Formula & Symmetry & Case & Functional & Remark & Result \\
\hline
Mg$_3$Sn$_3$S$_4$Se$_2$ & P2/c & superlattice with 2/2 periodicity & DFT-PBE & - & mean atomic volume 22.8 Å³ per atom \\
cobaltous chloride (CoCl$_2$) & - & free-standing 2D crystal & DFT-PBEsol & - & highest spin magnetic moment among all atomic sites 2.443 μB \\
ZrSSe & - & free-standing 2D crystal, 2L, parallel, top-layer Se over bottom-layer Zr & DFT-PBE & - & calculated VBM–CBM gap 0.31 eV \\
Pd2Cu2InSnBi2 & P3m1 & 2 + 2 superlattice & DFT-r2SCAN & - & crystal density 9.951 g/cm³; average nearest-neighbor distance 2.688 Å; a 4.215 Å; c-axis lattice parameter 21.50 Å; average distance d$_{avg}$ from Sn to the 6 nearest atoms 2.762 Å; average distance d$_{avg}$ from In to the 6 nearest atoms 2.763 Å \\
FeNiSeTe & P3m1 & superlattice with 1/1 periodicity & RPBE & doubtful: it includes the strain energy of another functional's geometry & E$_f$ 0.00 eV per atom \\
AlGaN$_2$ & P3m1 & superlattice with 2/2 periodicity & DFT-PBEsol & - & crystal density 4.744 g/cm³; average nearest-neighbor distance 1.911 Å; a 3.147 Å; c-axis lattice parameter 10.18 Å; average distance d$_{avg}$ from Ga to the 4 nearest atoms 1.938 Å; average distance d$_{avg}$ from Al to the 4 nearest atoms 1.905 Å \\
HfNbSi$_2$C$_4$ & P3m1 & superlattice with 1/1 periodicity & DFT (LDA) & - & calculated VBM–CBM gap 0.00 eV \\
WCo$_2$Al & P4/mmm & - & DFT-PBEsol & doubtful: it includes the strain energy of another functional's geometry & E$_f$ -0.15 eV per atom \\
ZnCdHg$_2$S$_4$ & Pm & superlattice with 3/3 periodicity & DFT-PBEsol & - & average distance d$_{avg}$ from Cd to the 4 nearest atoms 2.509 Å; average distance d$_{avg}$ from Zn to the 4 nearest atoms 2.367 Å \\
PdCd2Zn & Pmm2 & - & DFT-PBE & - & mean atomic volume 17.9 Å³ per atom \\
ordered W0.5Mo0.5PSb0.5As0.5 & #8 & 1 + 1 superlattice & MACE-MPA-0 (machine-learned potential) & - & Voigt–Reuss–Hill shear modulus 71.63 GPa; polycrystalline Young's modulus (Hill) 184.4 GPa; maximum zone-centre phonon frequency ω$_{max}$ of the modelled cell 325.3 cm⁻¹; ν (Hill average) 0.287; longitudinal wave velocity of the polycrystalline aggregate 5.241 km/s; transverse wave speed c$_T$ in a polycrystalline solid 2.863 km/s \\
TaWS$_4$ & P-6m2 & - & PBE+D3(BJ) & - & a 3.227 Å; c-axis lattice parameter 12.03 Å; crystal density 7.545 g/cm³; average nearest-neighbor distance 2.437 Å; average distance d$_{avg}$ from S to the 3 nearest atoms 2.437 Å \\
TaCuS$_2$ & P6$_3$mc & - & DFT-PBE & - & density of states within about 0.4 eV of the Fermi energy 0.059 states/eV per atom \\
Mg$_2$Zn$_2$SSe$_2$Te & Fmm2 & superlattice with 1/1 periodicity & MACE-MPA-0 (machine-learned potential) & - & E$_f$ -0.92 eV per atom \\
Ga$_6$P$_5$As & Cm & - & GFN1-xTB (tight binding) & - & mean atomic volume 22.7 Å³ per atom \\
TaWCN & Pmm2 & - & DFT-r2SCAN & - & density of states within about 0.4 eV of the Fermi energy 0.097 states/eV per atom \\